First-principles data

Q: What does MACE-MPA-0 (machine-learned potential) give for a neutral yttrium-on-magnesium antisite (Y_Mg) in Mg2Pd4YZn (R-3m) (32-atom host supercell, chemical potentials taken from the elemental phases)?
A: The formation energy is -0.20 eV.

Task: estimate the r²SCAN+rVV10 result for a neutral Ni vacancy in Ni2Cu7 (P-31m) (27-atom cell, Ni-rich).
Answer: formation energy 1.34 eV

Q: What does r²SCAN+SOC give for a neutral platinum vacancy (V_Pt) (next to 2 Mo and 10 Pt) in MoPt5 (P-62m) (in the platinum-rich limit, using a cell of 36 atoms) (remark: doubtful: it includes the strain energy of another functional's geometry)?
A: The formation energy is 0.90 eV.

Q: What does DFT-r2SCAN give for the neutral zirconium self-interstitial (Zr_i) in Rh3TiZr2 (Immm) (36-atom host supercell, chemical potentials taken from the elemental phases)?
A: The formation energy is 4.51 eV.

Task: estimate the SevenNet-0 (machine-learned potential) result for a neutral carbon vacancy (Vac_C) in CN3VW3 (P3m1) (32-atom host supercell, chemical potentials taken from the elemental phases).
Answer: formation energy 1.49 eV

Q: What does DFT-PBEsol give for a neutral silicon-on-manganese antisite (Si_Mn) in MnSi2Y2 (C2/m) (30-atom host supercell, chemical potentials taken from the elemental phases)?
A: The formation energy is 0.31 eV.

Q: What does DFT (LDA) give for a neutral zinc vacancy (V_Zn) (site 3 of 3) in Cd2MgSe6Zn3 (Cm) (36-atom host supercell, chemical potentials taken from the elemental phases) (remark: doubtful: it includes the strain energy of another functional's geometry)?
A: The formation energy is 3.52 eV.

Q: What does DFT-PBEsol give for a neutral antimony-on-gallium antisite (Sb_Ga) in Ga2Ni5Sb (I4/mmm) (32-atom host supercell, chemical potentials taken from the elemental phases)?
A: The formation energy is 1.67 eV.

Task: estimate the AM05 result for a neutral sulfur vacancy (V_S) in Ag3NaS2 (Fd-3m) (24-atom host supercell, chemical potentials taken from the elemental phases) (remark: doubtful: it includes the strain energy of another functional's geometry).
Answer: formation energy 1.72 eV

Q: What does DFT-r2SCAN give for a neutral molybdenum vacancy (V_Mo) in Al2Mo3W3 (R32) (32-atom host supercell, chemical potentials taken from the elemental phases)?
A: The formation energy is 3.76 eV.

Q: What does DFT-HSE06 give for a neutral palladium-on-nickel antisite (Pd_Ni) (site 3 of 3) in Ni3PdSe6 (R3) (30-atom host supercell, chemical potentials taken from the elemental phases) (remark: doubtful: it includes the strain energy of another functional's geometry)?
A: The formation energy is -0.08 eV.

Q: What does PET-MAD-S 1.6 (machine-learned potential) give for a neutral Cu interstitial in WO3 (P-421m) (32-atom cell, W-rich)?
A: The formation energy is 1.30 eV.

Task: estimate the rev-vdW-DF2 result for a neutral copper vacancy (V_Cu) (7-fold site) in AgCu8Se6 (R-3) (30-atom host supercell, chemical potentials taken from the elemental phases) (remark: doubtful: it includes the strain energy of another functional's geometry).
Answer: formation energy 0.11 eV

Q: What does MACE-MPA-0 (machine-learned potential) give for neutral hydrogen in an interstitial position (H_i) in delafossite AgO2Yb (28-atom host supercell, chemical potentials taken from the elemental phases)?
A: The formation energy is -2.36 eV.

Q: What does DFT-HSE06 give for a neutral iridium-on-aluminum antisite (Ir_Al) (4-fold site) in Al6IrSi2 (P31m) (27-atom host supercell, chemical potentials taken from the elemental phases) (remark: doubtful: it includes the strain energy of another functional's geometry)?
A: The formation energy is -0.74 eV.

Q: What does r²SCAN+SOC give for a neutral titanium vacancy (V_Ti) in Al2Nb2Ti (P4/mbm) (30-atom host supercell, chemical potentials taken from the elemental phases)?
A: The formation energy is 4.04 eV.